With RPBE//rev-vdW-DF2, we obtain for the reaction CH3CH(CH3)OH* → CH3CH(CH2)OH* + H* on Ru(0001) precovered with 1.9 (Cp) per nm² (1.59 nm² cell) (remark: the clean surface's cell may differ in width) a ΔETS relative to the clean surface (gas-phase reference for both) of 0.50 eV.

With r2SCAN+rVV10//rev-vdW-DF2, we obtain for the reaction Mo(C6H6)2* → Mo(cyclo[CCHCHCHCHCH])(C6H6)* + H* on Mo(321) precovered with 10.8 NH per nm² (1.67 nm² cell) (remark: the same calculation in rev-vdW-DF2 missed its lab check on clean surfaces' barriers; the clean surface was searched harder than the layer; it binds differently on the clean surface) a ΔETS relative to the clean surface (gas-phase reference for both) of 5.48 eV.

Calculations on the reaction Ir(EtCp)(chd)* → Ir(chd)* + (EtCp)* on Ir(111) precovered with 3.7 NH per nm² (1.61 nm² cell, chd: 1,3-cyclohexadiene) with optB88-vdW//rev-vdW-DF2 (remark: the same calculation in rev-vdW-DF2 missed its lab check on clean surfaces' barriers; the layer has a lower arrangement that the search missed; the search may have missed a lower arrangement of the layer; DFT didn't follow the whole path; the saddle is mainly another motion than the bond's breaking; it binds differently on the clean surface; the clean surface's value is doubtful) yield a ΔETS relative to the clean surface (gas-phase reference for both) of 0.95 eV.

Calculations on the reaction Rh(C2H4)2(Cp)* + H* → Rh(C2H4)2* + CpH* on Rh(211) precovered with 11.2 H per nm² (1.78 nm² surface supercell) with rev-vdW-DF2 (remark: this method missed its lab check on clean surfaces' barriers; only an estimate, as no saddle converged; the clean surface's cell may differ in width; the clean surface's value is doubtful; it binds differently on the clean surface) yield a ΔETS relative to the clean surface (gas-phase reference for both) of 0.74 eV.